[PET-OMat-S (machine-learned potential)] ZnCo2Y2 (space group No. 127), Al-for-Zn substitution, sublattice concentration 1/6: substitution energy = -0.43 eV
[SevenNet-l3i5+D3(BJ) (machine-learned potential)] InSc2Y3N6 (space group No. 12), Hf-for-Y substitution (site 1 of 2), sublattice concentration 1/9: substitution energy = -0.99 eV
[hybrid DFT (HSE06)] Al2Zn2La (space group No. 139), Ge-for-Al substitution, sublattice concentration 1/10 (remark: doubtful: it includes the strain energy of another functional's geometry): substitution energy = 0.06 eV
[hybrid DFT (HSE06)] GaTi3Zr3Sb2 (space group No. 189), Pb-for-Sb substitution, sublattice concentration 1/6: substitution energy = 1.61 eV
[DFT (PBEsol)] RhZr4Ge (space group No. 97), Sn-for-Ge substitution, sublattice concentration 1/4: substitution energy = 1.11 eV
[PET-MAD-S 1.6 (machine-learned potential)] Ga2SeTe2 (space group Cm), Sb substituting for Te, 1 in 14: substitution energy = 1.07 eV
[PET-OMat-S (machine-learned potential)] TlAuSb (space group No. 33), Pb-for-Tl substitution (site 2 of 2), sublattice concentration 1/8: substitution energy = 0.16 eV
[DFT (r2SCAN)] MgCd2Hg2Te5 (space group Cm), Zn substituting for Hg (site 1 of 2), 1 in 6: substitution energy = -0.70 eV